1. ZrS (space group P4/nmm): vdW-DF3-opt1 DOS near E<sub>F</sub> (about ±0.4 eV) 0.608 states/eV per atom
2. CsRbAuP (space group P2<sub>1</sub>/m): optB88-vdW direction-averaged hole mass m<sub>h</sub> (harmonic mean) 1.061 mₑ
3. Ca<sub>2</sub>Rh<sub>3</sub>As (space group R-3m): r2SCAN meta-GGA DOS near E<sub>F</sub> (about ±0.2 eV) 0.482 states/eV per atom, unscreened plasma energy averaged over polarisation directions 3.864 eV, intraband plasma energy for polarisation parallel to the basal plane 3.628 eV, Drude plasma energy ħω_p along the c axis 4.296 eV, orientation-averaged ρλ product 15.96 10⁻¹⁶ Ω m², in-plane ρ<sub>0</sub> × λ (⊥ c) 16.91 10⁻¹⁶ Ω m²
4. Mg<sub>3</sub>Rh<sub>4</sub>Al (space group P4/mmm): PET-OMat-S (machine-learned potential) volume 15 Å^3/atom